Calculated properties

compound  symmetry  case  method  surface energy γ [J/m²]
GeS2  Fdd2  (010) surface, 20.7 Å film  DFT-PBEsol  0.26